Simulation summary

1. Ca$_{3}$In$_{2}$Ga$_{4}$ in C2/m: DFT (r2SCAN) electrons per atom (filled shells, In 5s) 1.1, band centre from the Fermi level (filled shells, In 5s) -6.21 eV, electrons per atom (filled shells, In 5p) 2.4, band centre from the Fermi level (filled shells, In 5p) -2.94 eV, electrons per atom (filled shells, Ga 4s) 1.2, band centre from the Fermi level (filled shells, Ga 4s) -6.71 eV
2. K$_{2}$Na$_{3}$InO$_{4}$ in Pnnm: DFT (r2SCAN) electrons per atom (filled shells, O 2p) 5.2, band centre from the valence band top (filled shells, O 2p) -0.73 eV
3. YNbPt2Sn2 in Pmn21: DFT (r2SCAN) electrons per atom (filled shells, Y 4d) 2.2, band centre from the valence band top (filled shells, Y 4d) -2.39 eV, electrons per atom (filled shells, Nb 4d) 4.1, band centre from the valence band top (filled shells, Nb 4d) -2.47 eV, electrons per atom (filled shells, Pt 5d) 8.9, band centre from the valence band top (filled shells, Pt 5d) -3.94 eV
4. FeRh$_{3}$Ga$_{4}$ in P4/mmm: DFT (r2SCAN) electrons per atom (filled shells, Ga 4p) 2.1, band centre from the Fermi level (filled shells, Ga 4p) -4.67 eV
5. Ga2ThBr6 in Pnnm: r2SCAN+rVV10 electrons per atom (filled shells, Br 4p) 5.3, band centre from the valence band top (filled shells, Br 4p) -2.63 eV
6. Ag2PbMgF6 in P21/c: DFT (r2SCAN) electrons per atom (filled shells, F 2p) 5.7, band centre from the valence band top (filled shells, F 2p) -3.49 eV
7. LaAg$_{3}$F$_{12}$ in R$\bar{3}$c: DFT (r2SCAN) electrons per atom (filled shells, Ag 4d) 8.9, band centre from the valence band top (filled shells, Ag 4d) -2.86 eV, electrons per atom (filled shells, La 5d) 0.8, band centre from the valence band top (filled shells, La 5d) -2.74 eV, electrons per atom (filled shells, La 4f) 0.2, band centre from the valence band top (filled shells, La 4f) -1.96 eV
8. CsHoCoSe3 in Cmcm: r2SCAN+rVV10 electrons per atom (filled shells, Cs 5p) 6.0, band centre from the valence band top (filled shells, Cs 5p) -8.23 eV, electrons per atom (filled shells, Ho 5d) 1.9, electrons per atom (filled shells, Co 3d) 7.4, band centre from the valence band top (filled shells, Co 3d) -2.48 eV, electrons per atom (filled shells, Se 4p) 4.8
9. Fe$_{4}$Ni$_{3}$Pt in Pmma: DFT (r2SCAN) electrons per atom (filled shells, Fe 3d) 6.7, band centre from the Fermi level (filled shells, Fe 3d) -3.01 eV, electrons per atom (filled shells, Ni 3d) 8.8, band centre from the Fermi level (filled shells, Ni 3d) -2.20 eV, electrons per atom (filled shells, Pt 5d) 9.0, band centre from the Fermi level (filled shells, Pt 5d) -4.16 eV
10. La$_{2}$EuS$_{4}$ in I$\bar{4}$2d: DFT (r2SCAN) electrons per atom (filled shells, La 5d) 1.7, electrons per atom (filled shells, La 4f) 0.2, band centre from the valence band top (filled shells, La 4f) -3.15 eV, electrons per atom (filled shells, Eu 5d) 1.4, electrons per atom (filled shells, Eu 4f) 6.9, band centre from the valence band top (filled shells, Eu 4f) -0.11 eV
11. Ba$_{2}$TiSnO$_{6}$ in Fm$\bar{3}$m: DFT (r2SCAN) electrons per atom (filled shells, Sn 5p) 0.9, band centre from the valence band top (filled shells, Sn 5p) -3.89 eV, electrons per atom (filled shells, O 2p) 5.1, band centre from the valence band top (filled shells, O 2p) -1.84 eV
12. CaLaAlO$_{4}$ in I4mm: DFT (r2SCAN) electrons per atom (filled shells, O 2p) 5.1, band centre from the valence band top (filled shells, O 2p) -1.99 eV
13. Ta8Nb in I4/mmm: DFT (r2SCAN) electrons per atom (filled shells, Ta 5d) 4.0, band centre from the Fermi level (filled shells, Ta 5d) -1.70 eV, electrons per atom (filled shells, Nb 4d) 4.3, band centre from the Fermi level (filled shells, Nb 4d) -1.67 eV
14. YBO3 in Cmcm: DFT (r2SCAN) electrons per atom (filled shells, Y 4d) 1.1, band centre from the valence band top (filled shells, Y 4d) -2.64 eV, electrons per atom (filled shells, B 2p) 1.0, band centre from the valence band top (filled shells, B 2p) -5.08 eV, electrons per atom (filled shells, O 2p) 4.9, band centre from the valence band top (filled shells, O 2p) -2.45 eV
15. Ba$_{2}$InSn$_{8}$ in P$\bar{1}$: DFT (r2SCAN) electrons per atom (filled shells, Sn 5s) 1.6, band centre from the Fermi level (filled shells, Sn 5s) -7.01 eV, electrons per atom (filled shells, Sn 5p) 2.7, band centre from the Fermi level (filled shells, Sn 5p) -2.55 eV
16. C8H16B2CaN4 in Ccce: r2SCAN+rVV10 electrons per atom (filled shells, H 1s) 0.9, band centre from the valence band top (filled shells, H 1s) -3.20 eV
17. MnPtO$_{4}$ in P2$_{1}$/c: r2SCAN+U electrons per atom (filled shells, Mn 3d) 4.8, band centre from the valence band top (filled shells, Mn 3d) -4.90 eV, electrons per atom (filled shells, Pt 5d) 7.5, band centre from the valence band top (filled shells, Pt 5d) -4.34 eV, electrons per atom (filled shells, O 2p) 4.9, band centre from the valence band top (filled shells, O 2p) -4.30 eV
18. hcp La in P6$_{3}$/mmc: DFT (r2SCAN) electrons per atom (filled shells, La 5d) 2.3, band centre from the Fermi level (filled shells, La 5d) -0.88 eV, electrons per atom (filled shells, La 4f) 0.1, band centre from the Fermi level (filled shells, La 4f) -0.55 eV
19. Ba$_{3}$In$_{5}$ in Cmcm: DFT (r2SCAN) electrons per atom (filled shells, Ba 5p) 6.0, band centre from the Fermi level (filled shells, Ba 5p) -14.01 eV, electrons per atom (filled shells, In 5s) 1.3, band centre from the Fermi level (filled shells, In 5s) -5.27 eV, electrons per atom (filled shells, In 5p) 2.5, band centre from the Fermi level (filled shells, In 5p) -1.83 eV
20. UCl2F2 in C2/m: r2SCAN+rVV10 electrons per atom (filled shells, U 6d) 1.3, band centre from the valence band top (filled shells, U 6d) -4.96 eV, electrons per atom (filled shells, U 5f) 2.7, band centre from the valence band top (filled shells, U 5f) -1.14 eV, electrons per atom (filled shells, Cl 3p) 5.3, band centre from the valence band top (filled shells, Cl 3p) -3.21 eV
21. SrRu$_{3}$O$_{9}$ in P2$_{1}$/m: DFT (r2SCAN) electrons per atom (filled shells, Ru 4d) 5.5, band centre from the Fermi level (filled shells, Ru 4d) -4.69 eV, electrons per atom (filled shells, O 2p) 4.8, band centre from the Fermi level (filled shells, O 2p) -3.72 eV
22. NaH$_{2}$PO$_{4}$·H$_{2}$O in Pna2$_{1}$: DFT (r2SCAN) electrons per atom (filled shells, H 1s) 0.4, band centre from the valence band top (filled shells, H 1s) -6.54 eV, electrons per atom (filled shells, P 3p) 1.1, band centre from the valence band top (filled shells, P 3p) -4.89 eV, electrons per atom (filled shells, O 2p) 5.0, band centre from the valence band top (filled shells, O 2p) -2.69 eV
23. Tl$_{2}$(PF$_{6}$)Cl in R$\bar{3}$m: DFT (r2SCAN) electrons per atom (filled shells, Tl 6s) 1.9, band centre from the valence band top (filled shells, Tl 6s) -2.81 eV, electrons per atom (filled shells, Tl 6p) 0.4, band centre from the valence band top (filled shells, Tl 6p) -2.71 eV, electrons per atom (filled shells, P 3p) 0.8, band centre from the valence band top (filled shells, P 3p) -7.80 eV
24. Bi$_{2}$MnRhO$_{8}$ in Cmmm: DFT (r2SCAN) electrons per atom (filled shells, Rh 4d) 7.2, band centre from the Fermi level (filled shells, Rh 4d) -2.58 eV, electrons per atom (filled shells, O 2p) 4.9, band centre from the Fermi level (filled shells, O 2p) -4.05 eV